Simulation summary

[HSE06] cobalt (Co) (space group P6/mmm), (0001) surface plane, film thickness 4.0 Å (remark: doubtful: the run may have ended in a false, metastable or unconverged electronic or spin state): net moment = 1.90 μB per atom
[PBEsol] Fe7Ir(100) (space group I4/mmm), film thickness 10.1 Å: net moment = 2.28 μB per atom
[PBEsol+SOC] FePt3Ni4 (space group Immm): net moment = 0.85 μB per atom
[PBEsol] Fe5O8(100) (space group C2/m), film thickness 14.3 Å: net moment = 1.07 μB per atom
[r2SCAN] L12 MnPt3 (space group Pm-3m), (311) surface, 4.7 Å film: net moment = 1.12 μB per atom
[HSE06] CsGdTe4 (space group P4/nbm): net moment = 1.17 μB per atom
[LDA] FePdP (space group P4/nmm), (100) surface, 7.2 Å film: net moment = 0.55 μB per atom
[PBEsol] SnMoO4(110) (space group I41md), film thickness 4.7 Å (remark: not the ground state): net moment = 0.00 μB per atom